We ran r²SCAN on the niobium–vacancy pair moving on the nickel sublattice in fcc Ni and found that its 3D migration barrier is 1.20 eV, its highest TS energy among impurity hops is 0.65 eV, its Qd is 2.53 eV, its vacancy formation energy E_f is 1.52 eV and its solute-vacancy binding energy (positive = attractive) is 0.19 eV.
We ran CCSD(T) embedded in RPA+ on the nitrogen–vacancy pair moving on the carbon sublattice in 3C-CSi (+1 charge state) (remark: The region's orbitals weren't clearly set apart from the rest in both structures, so the two regions may not be alike; this method missed its lab check) and found that its 3D migration barrier is 4.00 eV.
When interstitial phosphorus diffusion in rutile GeO2 (+5 charge state) is calculated with RPA+ on HSE06's orbitals (remark: r2SCAN's barrier changed by +0.40 eV from the smaller supercell to the larger, so it may not be converged in the cell's size; r2SCAN's value in the smaller cell, where this and the later corrections are taken, differs from the larger cell's by 0.40 eV; this method missed its lab check), the migration energy along the [0 0 1] direction is 1.73 eV.
We ran r2SCAN+rVV10 on a learned potential's paths on interstitial gallium diffusion in ordered GaSb0.75As0.25 (P-43m) (ion charge: 3, path: the easiest) and found that its E_mig is 1.26 eV.
We ran RPA+ on r2SCAN's orbitals on interstitial silicon diffusion in ordered crystalline GaInO4Zn (+4 charge state) (remark: In r2SCAN a form with the displaced host atom further from the guest, or the host further rearranged, lies up to 0.4 eV below the lowest compact form; this method missed its lab check) and found that its migration energy along the [0 1 0] direction is 1.91 eV.
When interstitial copper diffusion in β-Ga2O3 (+1 charge state) is calculated with CCSD(T) embedded in RPA+ (remark: this method missed its lab check), the migration energy along the [0 1 0] direction is 0.13 eV.
We ran HSE on interstitial chlorine diffusion in rutile O2Sn (+1 charge state) (remark: this method missed its lab check) and found that its migration energy along the [0 0 1] direction is 0.75 eV.
We ran r2SCAN on a learned potential's paths on interstitial yttrium diffusion in O3PY3 (C2/m) (ion charge: 3, path: the easiest) and found that its E_mig is 0.83 eV.